Simulation summary

PBE run on PbGe (space group F4̄3m, #216), (1 1 0) surface, 6.8 Å thick finished: average distance from each atom to its closest neighbor = 2.794 Å, height difference between the highest and lowest nuclei in the film = 5.292 Å, shortest interatomic distance d_min = 2.783 Å
PBE+D3(BJ) run on NbWSe4 (space group Pmma), Sb substituting for Se (next to 1 Nb and 2 W), 1 in 16 finished: density of states N(E) averaged over approximately EF ± 0.4 eV = 0.502 states/eV per atom
r2SCAN run on layered perovskite TiLaKO₄, (1 0 0) surface, 7.6 Å thick finished: electron affinity = 1.45 eV
LDA run on ordered In₀.₅Ga₀.₅P₀.₅Sb₀.₅ (space group R3m, #160), (112̄0) surface, 8.5 Å thick (remark: doubtful: it includes the strain energy of another functional's geometry) finished: E_surf = 0.68 J m⁻²
LDA run on ordered Sb₂S₁.₅Te₁.₅ (space group C2/m, #12), (0 1 0) surface, 8.2 Å thick finished: E_vac − E_VBM = 5.07 eV
SCAN run on ordered Sb₂Se₁.₅Te₁.₅ (space group C2/m, #12), 2D sheet, layer count 1 finished: electron affinity = 4.52 eV
PBE run on B20 manganese monogermanide, (0 0 1) surface, 4.8 Å thick finished: average distance from each atom to its closest neighbor = 2.467 Å, height difference between the highest and lowest nuclei in the film = 3.158 Å, shortest interatomic distance d_min = 2.466 Å
PBE0 run on ZnBeO₂ (space group P3m1, #156) finished: theoretical max. energy gap near EF = 4.615 eV, theoretical energy gap between occupied and unoccupied states = 4.615 eV
r2SCAN run on MgSiAs₂O₈ (space group Amm2, #38), neutral O vacancy (site 3 of 4), 24 atoms/cell finished: avg. 1NN radial relaxation around the defect (+ outward, − inward) = -0.053 Å, maximum displacement of a host atom from its unrelaxed position = 0.582 Å
PBE run on ordered Al₂Hf₀.₅Zr₀.₅O₅ (space group Amm2, #38) (remark: doubtful) finished: me* = 4.31 m0
PBEsol run on trisodium bismuthide, (110)-cut slab, slab thickness of about 13 Å finished: cell parameter a = 5.375 Å, b-axis length = 7.602 Å, average distance from each atom to its closest neighbor = 3.202 Å, vertical height h between the lowest and highest atoms = 11.31 Å
HSE06@PBE run on ZrS2 (space group P21/c), (001) surface, 6.2 Å film finished: theoretical energy gap = 2.18 eV; vs measured: bulk ZrS2 (C6, P-3m1): band gap 1.68 eV (indirect)